Calculated properties

Crystal & System & Functional & Remark & Isotropic ¹⁷⁷Hf hyperfine coupling a [MHz] & Axial ¹⁷⁷Hf hyperfine coupling b (A∥ = a + 2b) [MHz] \\
\hline
m-HfO$_2$ & Sc substituting for Hf paired with a Cu interstitial defect (Sc$_\text{Hf}$–Cu$_\text{i}$), charge -1, spin 1/2, about C1 symmetry, nucleus: Hf with 7 O at 2.09 to 2.30 Å and 1 Cu at 2.58 Å, 2.58 Å from the atom with the most spin & HSE06 & hardly checked against measurements for such a metal; this charge is never the stable one; the orbital term is left out, and may be large; the isotropic part lacks core polarization & 29.3 & 8.52 \\